Computed values

Sr5Bi3 (P63/mcm), (0001) surface
functional: r²SCAN+rVV10
surface energy per unit area: 0.56 J/m^2

rhombohedral Cd4Te5Zn (11-26) (#160)
functional: DFT (r2SCAN)
surface energy per unit area: 0.40 J/m^2

tetragonal NdPt2Zn9 (110) (#141)
functional: DFT (r2SCAN)
remark: perhaps lowered by a distortion
surface energy per unit area: 1.14 J/m^2

La3Bi2S (P-3m1), (10-12) surface
functional: DFT (r2SCAN)
surface energy per unit area: 0.50 J/m^2

trigonal Al5Cu4Zn (01-14) (#164)
functional: DFT (r2SCAN)
surface energy per unit area: 1.25 J/m^2

tetragonal Al11O24Se2Sr8Tl (110) (#81)
functional: DFT (r2SCAN)
remark: may be polar
surface energy per unit area: 1.22 J/m^2

rhombohedral Gd (0001) (#166)
functional: DFT (r2SCAN)
surface energy per unit area: 0.89 J/m^2

orthorhombic CaMnO3 (101)
functional: r²SCAN+U
remark: may be polar
surface energy per unit area: 1.46 J/m^2

monoclinic CTaTi (100) (#12)
functional: DFT (r2SCAN)
surface energy per unit area: 2.46 J/m^2

tetragonal AgTe2Tm (001)
functional: r²SCAN+rVV10
surface energy per unit area: 0.52 J/m^2

orthorhombic KSn3Te4 (110) (#65)
functional: DFT (PBEsol)
surface energy per unit area: 0.25 J/m^2

orthorhombic Ba2Ga6O11 (001) (#58)
functional: DFT (r2SCAN)
remark: may be polar
surface energy per unit area: 1.35 J/m^2